Crystal	Space group	Case	Method	Remark	E_surf [J m-2]
MnCo3Ge2 (manganese cobalt germanide)	P-3m1	(11-20) face	r2SCAN meta-GGA	-	1.6
LaPt2GaSi (lanthanum platinum gallium silicide)	P4/nmm	(201) face	r2SCAN meta-GGA	-	1.2
(230) MgAl2GeN4 surface	Pmn21	-	r2SCAN meta-GGA	-	2.1
Ti4Ni4Ge7 (titanium nickel germanide)	I4/mmm	(321) face, spin-unpolarized	DFT (PBEsol)	-	1.7
(001) AgIn3As2S2 surface	P-4m2	-	r2SCAN+rVV10	may be polar	1.0
Mg2ZnAs2 (magnesium zinc arsenide)	P3m1	(11-20) face	r2SCAN meta-GGA	-	0.8
CuGe2P3	Cc	(101) surface	r2SCAN meta-GGA	-	0.9
Sm3Co2Ge3 (samarium cobalt germanide)	Cmcm	(170) face, spin-unpolarized	DFT (PBEsol)	-	1.2
ZrTi2C3	P-3m1	(10-12) surface	r2SCAN meta-GGA	-	1.7
BaPd2Sb2	P4/nmm	(104) surface	r2SCAN meta-GGA	-	0.7
(120) Cu2MnGeS4 surface	Pmn21	-	r2SCAN meta-GGA	-	0.3
(0001) ordered Mg7Ga0.5Al0.5 surface	P-6m2	-	r2SCAN meta-GGA	-	0.6